formula; symmetry; case; theory; remark; result
amorphous Ta2O5 with 4.7 OH per nm²; -; reaction O-H* + Hf(MeCp)2Me2 → O-Hf(MeCp)2Me* + CH4 (Hf(MeCp)2Me2 = dimethylbis(methylcyclopentadienyl)hafnium), 1.27 nm² cell, gas at 10 Pa; transition-state theory on rev-vdW-DF2//r2SCAN+rVV10; "this method missed its lab check on sticking probabilities; one patch of a glass that a learned potential made; the saddle covers only part of the step; the slab has a lower form"; "log₁₀ of the net reaction rate per surface site (s⁻¹) at 150 °C, side reactions ignored 4.1; log₁₀ of the net reaction rate per surface site (s⁻¹) at 250 °C, side reactions ignored 4.1; log₁₀ of the net reaction rate per surface site (s⁻¹) at 350 °C, side reactions ignored 3.9; log₁₀ of the net reaction rate per surface site (s⁻¹) at 450 °C, side reactions ignored 3.5"
gaseous TaCl2I; -; name: dichloroiodotantalum; B2GP-PLYP-D3(BJ)//ωB97X-D3(BJ); "not checked against measurements; probably a little low, as the bonds to iodine come out too short"; vertical detachment energy of the anion 1.77 eV
MgZn2-type ScRu2; -; (10-11) top surface, current in that plane and perpendicular to [-12-10], single crystal with fully diffuse surfaces; r2SCAN + a Boltzmann size-effect model; "not checked against measurements; its bulk resistivity comes from a calculation that missed its lab check"; "resistivity at 295 K for a film thickness of 5 nm 60.2 μΩ cm; resistivity at 295 K for a film thickness of 10 nm 55.3 μΩ cm; resistivity at 295 K for a film thickness of 20 nm 53.1 μΩ cm"
gaseous PtO(OH)2⁻; -; doublet, anion of: dihydroxooxoplatinum; ωB97X-D3(BJ); -; "ZPE correction 0.803 eV; lowest harmonic vibrational frequency 102 cm-1; highest vibrational frequency in the harmonic approximation 3898 cm-1"
H impurity in a Σ7 [-111](321) symmetric tilt boundary of BCC Mo; -; interstitial, 2.69 solute atoms per nm²; PBEsol + Landauer transport; "the same calculation in r2SCAN missed its lab check on pure metals' clean boundaries; may not be converged"; "added area-specific resistance vs. the undoped boundary 0.006 fΩ m²; Sharvin-corrected specific resistance 0.744 fΩ m²; R̄ 47.8 %; Landauer–Büttiker conductance per unit area 0.6428 ×10¹⁵ S/m²"
gas-phase dissociation Ge(CH2SiMe3)Cl3 → Ge(CH2SiMe3)Cl2 + Cl; -; -; PBE0-D3(BJ)//ωB97X-D3(BJ); not checked against measurements; BDE at 0 K 3.93 eV
initially unpassivated iridium (111) surface with hydrogen adsorbed to an areal density of 5.2 atoms/nm²; -; reaction 1/2 H2(g) → H(surface), 0.76 nm² cell; RPBE//r2SCAN+rVV10; r2SCAN+rVV10 missed its lab check; "integral reaction energy at this coverage, averaged from zero coverage -0.35 eV; avg. reaction energy, initial coverage 3.9 nm⁻², final coverage as stated -0.24 eV"
4H-silicon carbide; -; As_Si-F_C pair, in its lowest form at each charge; r2SCAN meta-GGA; not checked against measurements; "defect relaxation volume in charge state +1 at E_F = E_VBM 9.1 Å³; trace of the relaxation volume tensor for q = +1, E_F at the CBM 9.5 Å³; dΔE_f/dε for (001) in-plane biaxial strain (positive in tension), q = +1, ε_F = 0 at the VBM -291 meV/%; minimum ∂E_form/∂ε over orientations, uniaxial tension along [100] with lateral relaxation, charge state +1, Fermi level at E_v -140 meV/%; upper limit over orientations of the formation energy vs. tensile strain slope, uniaxial stress along [100], charge +1, Fermi energy at the valence band edge -94 meV/%"
gas-phase reaction MoO2Br2 + SiH(OSiH3)3 → MoO2(Si(OSiH3)3)Br + HBr; -; "second reactant: a molecular model of a hydride; surface modeled: silica"; r2SCAN-D4//ωB97X-D3(BJ); "not checked against measurements; another of the model's groups binds in the highest saddle, which may lie too low"; enthalpy of activation at 298 K (singlet pathway, from separated reactants) 149.0 kJ mol⁻¹
one Ni atom on free-standing pristine graphene, at 2% biaxial tension; -; -; HSE06+rVV10 on r2SCAN+rVV10 geometries; the same calculation in r2SCAN+rVV10 missed its lab check; "E_b at the lowest-energy site, relative to the free atom (positive = bound) 0.79 eV; saddle-point energy for permeation relative to the free atom 6.44 eV"
ZrO2 (polar orthorhombic Pca2₁) doped with Sr on 3.12% of the cation sublattice and charge-balanced by vacancies on 1.56% of O sites; -; clamped to the polar phase's (001) plane at 0% biaxial strain, in its own lowest orientation, one quasi-random Zr31SrO63 cell; r2SCAN+rVV10; -; "mean q_B(Sr) 1.59 e; mean q_B(Zr) 2.69 e; mean q_B(O) -1.35 e"
polar orthorhombic (Pca21) HfO2 with Al on 12.5% of the cation sites and compensating vacancies on 3.12% of the O sites, with the dopants clustered on neighbouring sites; -; stress-free, Hf28Al4O62 cell, uniform polarization reversal with the polar and spacer layers swapping roles; HSE06 on r2SCAN+rVV10 geometries; -; theoretical bandgap (at the transition state) 5.4 eV
monoclinic HfO2; P21/c; Ru on Hf's site, net spin 3 μB at charge +1 and 2 μB at charge 0; HISS + one-dimensional multiphonon theory with HSE06 coupling; "the host also self-traps holes; depends on where the coupling is taken; such values missed their lab check badly, and real capture can be far faster"; σ_p (direct multiphonon, 300 K, q = 0) 4.9e-20 cm²
non-crystalline InGaZnO4; -; Ga atom (bonded to 5 O at 1.82 to 2.01 Å), defect-free, quenched sample 8; r2SCAN meta-GGA; "such values missed their lab check; a learned potential made the glass"; "⁷¹Ga C_Q 29.0 MHz; quadrupolar asymmetry 0.54"
gas-phase reaction IrCp(CO)(NH3) → IrCp(CO) + NH3; -; -; a collision-limit estimate on ωB97M-V//PBE0-D3(BJ); "not checked against measurements; a ground state's spin is unsure"; "log10(k∞,max/s⁻¹) at 200 °C 2.1; log10(k∞,max/s⁻¹) at 300 °C 4.9; log10(k∞,max/s⁻¹) at 400 °C 6.9"
pristine Ru(0001); -; inhibitor layer of benzenethiol (bound by PhSH → C6H5* + S* + ½ H2), 1.57 nm² cell; optB88-vdW//r2SCAN+rVV10; "r2SCAN+rVV10 missed its lab check on layers' densities and losses; the first product reacted further; this form may be reached only by further steps"; "stepwise reaction energy per added molecule for a coverage increase from 0 to 0.6 molecules/nm² -4.43 eV; stepwise reaction energy per added molecule for a coverage increase from 0.6 to 1.3 molecules/nm² -4.04 eV; stepwise reaction energy per added molecule for a coverage increase from 1.3 to 1.9 molecules/nm² -3.81 eV; stepwise reaction energy per added molecule for a coverage increase from 1.9 to 2.5 molecules/nm² -2.34 eV"
free pair of neutral silicon and calcium atoms; -; lowest electronic state found, head-on collision, by centre-of-mass energy; scalar-relativistic MP2; not checked against measurements; "minimum interatomic separation R_min in a collision at 1000 eV 0.4327 Å; minimum interatomic separation R_min in a collision at 3000 eV 0.2731 Å"
BHCl* → BCl* + H* on Rh(211); -; -; rev-vdW-DF2; -; "length of the breaking B-H bond in the transition state 1.74 Å; magnitude of the TS imaginary frequency with the slab atoms held fixed 322 cm-1; q_ads(TS), net Bader charge 0.04 e"
gas-phase negative ion formation via e⁻ + PdI2 → PdI + I⁻; -; -; PBE0-D3(BJ)//ωB97X-D3(BJ); not checked against measurements; thermodynamic threshold energy at 0 K -1.35 eV
OH-terminated amorphous SiO2 (4.1 OH nm⁻²); -; "(ethylcyclopentadienyl)(pyrrolyl)ruthenium adsorbed on a full inhibitor layer of bis(dimethylamino)dimethylsilane (bound by SiMe2(NMe2)2 + H* → SiC4H12N* + C2H7N; 2.1 per nm²), 1.45 nm² cell, gas at 10 Pa"; transition-state theory on ωB97M-V//r2SCAN+rVV10; "not checked against measurements; one patch of a glass that a learned potential made; the slab has a lower form; with estimated vibrations"; log10(equilibrium coverage) of the molecularly adsorbed species at 250 °C, as a fraction of sites and with reactions neglected -7.0
H-terminated Si(001)-(2×1) except at the reaction site; -; "reaction SiH4(g) → SiH3* + H* (dissociative adsorption; SiH3 goes to the Ge atom and H to the Si atom) at the two atoms of one dimer (bare Si and bare Ge), 2.36 nm² cell"; transition-state theory on ωB97M-V//r2SCAN+rVV10 with a CCSD(T) cluster correction; r2SCAN+rVV10 missed its lab check on barriers; log₁₀ of the first-order rate constant for reaction from the adsorbed state, in s⁻¹, at 800 °C 10.3
germanium-I; -; Al_Ge-H_i pair, at the measured lattice, charge 0, atom: Al with 1 H at 1.69 Å and 3 Ge at 2.41 to 2.43 Å, part of the defect; PBEsol ΔSCF on r2SCAN geometries; "such values missed their lab check, which had only other elements; one k-point can split like atoms by about 0.3 eV"; Al 2p XPS chemical shift vs. Al on the Ge site (q = -1) 0.69 eV
N on O's site in amorphous In-Ga-Zn oxide (In:Ga:Zn = 3:1:1); -; at an O site originally bonded to Zn at 1.91 Å, Zn at 1.94 Å, In at 2.10 Å; HISS; "a learned potential made the glass; not checked against measurements, and a related check on crystals missed; a single hole may be bound too weakly; one site in one model; may include the glass's own relaxation; includes a lasting rearrangement of the glass"; effective two-electron correlation energy (U_eff) 1.55 eV
[CeF(H2O)7]2+ (solvent: water); -; distorted dodecahedral, doublet; B3LYP-D4/C-PCM with no outer waters; -; harmonic wavenumber of the highest-frequency mode 3841 cm-1